Computed values

At the PBE level, the (010) N2 O1 Si1 Zr1 surface (Cc, No. 9) (11.5 Å thick film) shows a surface energy of 1.45 J/m2.
According to MACE-MPA-0 (machine-learned potential), the (100) Cu4 Ni1 surface (C2/m, No. 12) (10.7 Å thick film) has a surface energy of 1.64 J/m2.
As measured, the (001) surface of KCl (Fm-3m) has a surface energy of 0.11 J/m² (single crystal, (001) face, 298 K, in air, cleavage). At the PBEsol level, the (001) rock-salt muriate of potash surface (Fm-3m, No. 225) (12.5 Å thick film) shows a surface energy of 0.13 J/m2.
At the PBEsol level, the (010) Al1 Ga1 N3 Sc1 surface (Imm2, No. 44) (6.5 Å thick film) shows a surface energy of 1.12 J/m2.
Experimentally, CdO (Fm-3m) has a mean surface energy of 0.5 J/m² (rough surface enthalpy from heat of dissolution of powder, heat of solution calorimetry). At the MACE-MPA-0 (machine-learned potential) level, the (110) surface of CdO (F-43m) (3.6 Å film) shows a surface energy of 0.58 J/m2.
According to BLYP, the (010) surface of Pb2ZrTiO6 (Amm2) (16.0 Å film) (remark: doubtful: it includes the strain energy of another functional's geometry) has a surface energy of 0.54 J/m2.
At the r2SCAN+D3(BJ) level, the (11-20) δ′-niobium(III) nitride surface (4.5 Å thick film) shows a surface energy of 3.24 J/m2.
At the LDA level, the (111) facet of strontium dihydride (SrH2) (Fm-3m, No. 225) (10.2 Å thick film) (remark: doubtful: it includes the strain energy of another functional's geometry) shows a surface energy of 0.42 J/m2.
At the PBEsol level, the (11-20) Pb1 Se1 Sn1 Te1 surface (R3m, No. 160) (8.8 Å thick film) shows a surface energy of 0.32 J/m2.
At the PBE level, the (100) surface of TiPdSi2 (Pmn21) (5.9 Å film) shows a surface energy of 1.17 J/m2.
According to r2SCAN, the (111) facet of elemental ruthenium (Ru) (Fm-3m, No. 225) (8.8 Å thick film) (remark: doubtful: it includes the strain energy of another functional's geometry) has a surface energy of 2.63 J/m2.
At the PBE+D3 level, the (11-20) ordered Ga0.25Al0.75N surface (P3m1, No. 156) (7.9 Å thick film) (remark: doubtful: it includes the strain energy of another functional's geometry) shows a surface energy of 2.39 J/m2.
According to PBEsol, the (11-20) surface of In4AlP3Sb2 (R3m) (4.3 Å film) has a surface energy of 0.47 J/m2.
At the rSCAN level, the (110) zinc-blende mercury(II) selenide surface (F-43m, No. 216) (4.3 Å thick film) (remark: doubtful: it includes the strain energy of another functional's geometry) shows a surface energy of 0.16 J/m2.
According to MACE-MPA-0 (machine-learned potential), the (010) Si4 Ta1 Ti1 surface (Amm2, No. 38) (5.3 Å thick film) has a surface energy of 2.09 J/m2.
At the MACE-MPA-0 (machine-learned potential) level, the (0001) ilmenite-type lithium metatantalate surface (4.8 Å thick film) shows a surface energy of 0.29 J/m2.
According to PBE, the (010) facet of stannous sulfide (SnS) (Pnma, No. 62) (8.0 Å thick film) (remark: doubtful: it includes the strain energy of another functional's geometry) has a surface energy of 0.29 J/m2.
According to PBEsol, the (110) surface of MnPtAs (F-43m) (10.5 Å film) has a surface energy of 1.28 J/m2.
At the PBE level, the (101) beta-molybdenum digermanide surface (15.5 Å thick film) shows a surface energy of 1.51 J/m2.
At the MEAM (force field) level, the (110) CsCl-type TiCo surface (6.3 Å thick film) shows a surface energy of 2.86 J/m2.
At the PBEsol level, the (11-20) Cd2 Cl1 P1 surface (R3m, No. 160) (4.3 Å thick film) shows a surface energy of 0.20 J/m2.
According to PBE, the (001) MnP-type nickel monosilicide surface (5.6 Å thick film) has a surface energy of 1.84 J/m2.
According to PBE, the (11-20) ordered W0.5Mo0.5N surface (P3m1, No. 156) (4.4 Å thick film) (remark: doubtful: it includes the strain energy of another functional's geometry) has a surface energy of 1.31 J/m2.
At the r2SCAN level, the (100) C2 Hf5 N3 surface (R-3m, No. 166) (11.2 Å thick film) (remark: doubtful: it includes the strain energy of another functional's geometry) shows a surface energy of 3.47 J/m2.